HSE06 on r2SCAN geometries gives a Ga atom (bonded to 5 O; 2.46 Å from the defect) at interstitial H (charge -1; as a hydroxyl; nearest metals Zn at 2.4 Å, Ga at 2.5 Å, Ga at 2.7 Å, Zn at 2.9 Å and Zn at 2.9 Å) in non-crystalline InGaZnO4 (remark: such values missed their lab check; a learned potential made the glass; it may ionize in a larger cell; metals trap two of the electrons, and in HSE06 such forms are almost never as stable as charge +1) a C_Q(⁷¹Ga) of -16.0 MHz.